Within ωB97M-V//ωB97X-D3(BJ), gaseous Fe(acac)3⁻ (anion of: tris(acetylacetonato)iron) is found to have a spin degeneracy of the electronic ground state of 5.

Within ωB97M-V//ωB97X-D3(BJ), gaseous Co(CH3O)Cl is found to have a ground-state spin degeneracy 2S+1 of 4.